DFT results

* Ge$_{4}$TiV (#22), neutral titanium antisite on the vanadium site, 36-atom cell: r²SCAN+SOC D(E) averaged from about 0.4 eV below to about 0.4 eV above E$_{F}$ 0.403 states/eV per atom
* CdSnO3 (C2/m), (100) surface, 17.4 Å film: HSE06@PBE computed VBM–CBM gap 2.1 eV; vs experimental value: bulk CdSnO3 (perovskite): band gap = 3.0 eV
* CaF$_{4}$Mg (#65), (010) facet, 14.3 Å film: DFT (PBE) electron affinity (EA) 2.5 eV
* N$_{4}$Nb$_{3}$Ta (#5), neutral tantalum antisite on the niobium site (site 2 of 2), 32-atom cell: DFT (PBEsol) D(E) averaged from about 0.4 eV below to about 0.4 eV above E$_{F}$ 0.104 states/eV per atom
* AlB$_{2}$ (#191), (11-20) facet, 9.0 Å film: DFT (PBEsol) WF 4.8 eV
* SrCaCu2Sb2 (P-3m1), (11-20) surface, 6.8 Å film: DFT (PBE) IP 4.0 eV
* B2 CoFe, (110) facet, 10.0 Å film: DFT (PBE) WF 4.9 eV
* GePb (#216), (110) facet, 6.8 Å film: r2SCAN meta-GGA WF 4.7 eV
* S$_{2}$Zr (#14), (010) facet, 6.3 Å film: DFT (PBEsol) mean nearest-neighbor separation 2.415 Å, slab thickness between the outermost nuclei 4.994 Å, smallest interatomic separation 2.347 Å
* SbGaSe2Te (R3m), sheet, 3 layers: optB88-vdW (remark: doubtful: it includes the strain energy of another functional's geometry) cleaving energy 0.4 J m-2
* AsIn$_{2}$P (#156), germanium-for-phosphorus substitution, 25% Ge: DFT (PBE) lattice parameter a 4.301 Å, c-axis lattice parameter 7.092 Å, average distance from the dopant site to its 4 nearest neighbors 2.637 Å, volume change per atom 1.564 %
* Al$_{3}$Ga$_{4}$InO$_{12}$ (#146): DFT (PBE) ρ$_{calc}$ 5.594 g cm⁻³, mean nearest-neighbor separation 1.922 Å, lattice parameter a 5.030 Å, c-axis lattice parameter 27.10 Å, average distance d$_{avg}$ from Al to the 6 nearest atoms 1.955 Å, average distance d$_{avg}$ from In to the 6 nearest atoms 2.159 Å
* AlBNSb (#160), (11-20) facet, 6.8 Å film: DFT (PBEsol) mean nearest-neighbor separation 1.774 Å, slab thickness between the outermost nuclei 6.215 Å, smallest interatomic separation 1.422 Å
* GaMgNi$_{2}$ (#225), (110) facet, 8.3 Å film: DFT-LDA WF 4.5 eV
* HfO$_{4}$Si (#65): DFT (PBEsol) lattice parameter a 6.319 Å, b lattice parameter 6.495 Å, c-axis lattice parameter 2.942 Å
* Hf$_{2}$O$_{8}$SiTi (#44): DFT (PBEsol) (remark: doubtful: the cell and its end members may not have kept one structure) mixing enthalpy with respect to Immm TiSi$_{3}$O$_{8}$ and Immm Hf$_{3}$TiO$_{8}$ 54.67 meV atom⁻¹
* 3C-CSi (#216), (110) facet, 10.8 Å film, hydrogen-capped: HSE06 hybrid DFT computed VBM–CBM gap 2.7 eV; vs experimental value: bulk CSi (zincblende, F-43m): band gap = 2.42 eV (300 K, indirect)
* bulk Janus 3R-MoSSe, ultrathin sheet, 1 layer: DFT-LDA (remark: doubtful) IP 6.1 eV
* AlCo$_{2}$Pb$_{2}$ (#164), (10-10) facet, 10.4 Å film: DFT-LDA computed VBM–CBM gap 0.0 eV
* AgPbSn (Fmmm), (110) surface, 4.9 Å film: DFT (PBEsol) surface energy per unit area 0.6 J m-2
* In$_{2}$N$_{5}$Sc$_{3}$ (#12): DFT (PBE) smallest interatomic separation 2.233 Å
* AsB$_{2}$N (#12), (010) facet, 6.6 Å film: DFT (PBEsol) electron affinity (EA) 4.7 eV
* hexagonal GaTe (#194), ultrathin sheet, 4 layers: vdW-DF-cx IP 4.7 eV; vs experimental value: GaTe (C2/m): ionisation energy = 4.95 eV
* S$_{2}$W, ultrathin sheet: HSE06@PBE electron affinity (EA) 3.3 eV
* MoN$_{2}$V (#194), (10-10) facet, 9.7 Å film: PET-OMat-S (machine-learned potential) surface energy per unit area 2.2 J m-2
* Ag$_{3}$Co$_{3}$Cu$_{3}$In$_{2}$Pd (#156): DFT (PBEsol) computed VBM–CBM gap 0.0 eV
* CdMgS$_{2}$ (#160), (11-20) facet, 6.1 Å film: HSEsol electron affinity (EA) 3.4 eV
* Hf$_{3}$O$_{8}$W (#115): r²SCAN+D3(BJ) D(E) averaged from about 0.4 eV below to about 0.4 eV above E$_{F}$ 0.299 states/eV per atom
* AlGa$_{3}$In$_{4}$Se$_{4}$Te$_{4}$, ultrathin sheet: DFT (PBE) (remark: doubtful: the cell and its end members may not have kept one structure) alloy formation energy referenced to the corresponding InGaSeTe and InAlSeTe sheets -2.678 meV atom⁻¹
* BaCdH$_{2}$Sn (#156): DFT (PBEsol) lattice parameter a 4.846 Å, c-axis lattice parameter 4.861 Å
* AlNi (#123), cobalt-for-nickel substitution, under -1% of biaxial strain in the (001) plane, 1 in 16: PET-OMat-S (machine-learned potential) ΔE$_{sub}$ 0.2 eV
* Pb2SeTe (R-3m), (11-20) surface, 8.9 Å film: DFT (PBE) IP 4.7 eV